Computed values

SrCa2LaIr [P4/mmm], (110) surface; PET-MAD, on structures that it relaxed and DFT didn't (remark: on (110), with the saddle 1.08 eV below the gas); barrier to splitting gaseous N2 by a learned potential, which relaxed the structures: 0.00 eV